Calculated properties

Task: estimate the r2SCAN meta-GGA result for PtTl2 (#140).
Answer: bulk modulus B0 75 GPa